{"compound": "wurtzite zinc(II) oxide", "system": "Co(Zn), charge 0, spin 3/2, about C3v symmetry, nucleus: Zn with 4 O at 1.97 to 1.98 Å, 3.21 Å from the atom with the most spin, mean of 3 alike", "method": "PBEsol on HSE06 geometries", "remark": "not a gapped ground state in this method; the isotropic part lacks core polarization", "isotropic part of the zinc-67 hyperfine coupling [MHz]": -1.69, "b(⁶⁷Zn) (hyperfine convention A∥ = a + 2b) [MHz]": 0.25}
{"compound": "IGZO", "space_group": "#10", "system": "W(In)–V(Ga) complex, Ga and Zn ordered in rows, charge +1, spin 1/2, on the In site with 6 O at a mean 2.19 Å, about C1 symmetry, nucleus: Zn with 4 O at 1.94 to 2.00 Å, 1.97 Å from the atom with the most spin", "method": "DD-PBE0 on HSE06 geometries", "remark": "not fully relaxed; the isotropic part lacks core polarization", "isotropic part of the zinc-67 hyperfine coupling [MHz]": -17.1, "b(⁶⁷Zn) (hyperfine convention A∥ = a + 2b) [MHz]": -1.96}